Calculated properties

[r2SCANh] monoclinic PbN₃Br (P2₁/m, #11), lattice parameters set to PbN₃Cl values: strong optical absorption onset E_onset at 10 μm⁻¹ = 3.918 eV, 589 nm reflectivity = 18.44 %, refractive index at 589 nm = 2.505, imaginary part of the refractive index at 589 nm = 0.000, refractive index at 193 nm = 2.181, imaginary part of the refractive index at 193 nm = 1.854
[r²SCAN] monoclinic Cu₂InSeS₂ (Cc, #9): average DOS within approximately ±0.4 eV of the Fermi level = 0.473 states/eV per atom